{"compound": "Sr2V0.75Cr0.25O4", "space_group": "I4/mmm", "system": "random alloy", "method": "r2SCAN+U", "mixing enthalpy [meV atom⁻¹]": -24.0, "symmetric Margules parameter W [eV per shared site]": -0.897, "net spin magnetization [μB per atom]": 0.00, "ρ [g/cm3]": 5.21, "relative volume deviation from Vegard's law [%]": -0.3}